Calculated properties

formula & case & theory & remark & result \\
\hline
diffusion of the Ni self-interstitial along the metastable form of the coincidence interface of Si-terminated NiSi2(111) with N-terminated TiN(111) & matched at 7:12 surface cells, rotated by 10.9°, TiN strained by -2.8% and -2.8% & PBEsol & the same calculation in r2SCAN missed its lab check; an idealized interface; the defect's lowest form includes an antisite, and might come apart; the clean interface may be only metastable & diffusion barrier along [$\bar{1}$01] 1.93 eV; diffusion barrier along [1$\bar{2}$1] 1.93 eV \\
rupture of the Si–N linkage of the Si(OH)$_2$-NH moiety in a ring-shaped silicon nitride model cluster, Si(OH)$_2$NH(SiH$_2$NH), by the OH⁻ ion in water & 3 further explicit waters, etchant at 1 mol/L, an alternative to the lowest path found, direct path with no adduct & PBE0-D3(BJ)/SMD//B3LYP-D4 & this method missed its lab check; ωB97M-V's Si-N barriers are far below those from measured etch rates & largest free energy barrier at 25 °C measured from the reactants or any preceding minimum 53.3 kJ/mol \\